* one Sn adatom on unsupported puckered single-layer SnS: dielectric-dependent range-separated hybrid r2SCAN (remark: an unsure charge correction; such values missed their lab check) (-1/-2) defect level above the top of the valence band 2.42 eV, (-1/-2) defect level below the bottom of the conduction band 0.67 eV, (-1/-2) charge transition level relative to the vacuum level -3.25 eV
* monoclinic hafnium oxide, Hg(Hf), μ_tot(q = -3) = 1 μB, μ_tot(q = -4) = 0 μB, q = -4 in a metastable atomic configuration: r2SCAN (remark: one charge is never the lowest (negative U); this method missed its lab check) (-3/-4) defect level above the top of the valence band 4.13 eV, (-3/-4) defect level below the bottom of the conduction band 0.46 eV
* F atom adsorbed on the surface of a freestanding 1T-ZrS2 monolayer: HSE06 (remark: a shallow level, mostly set by the cell's size; depends on the cell's size; one charge is never the lowest in HSE06 (negative U); such values missed their lab check) (0/-1) defect level above the top of the valence band 0.24 eV, (0/-1) defect level below the bottom of the conduction band 1.81 eV, (0/-1) charge transition level relative to the vacuum level -6.87 eV
* Se interstitial inside the layer of free-standing monolayer 2H-MoSe2: r2SCAN+rVV10 with spin–orbit coupling (remark: the same atoms are lower as another defect; such values missed their lab check) (0/-1) defect level above the top of the valence band 1.50 eV, (0/-1) defect level below the bottom of the conduction band -0.04 eV, (0/-1) charge transition level relative to the vacuum level -3.98 eV